Computed values

## InB6As7 [R3]
WC results
formation energy: 0.1 eV per atom

## PtCeSi [I41md], external pressure of 3 GPa
HSE results
calculated band gap: 0.0 eV
experiment: PtCeSi (I41md) at ambient pressure: band gap 0 eV (a metal, no gap)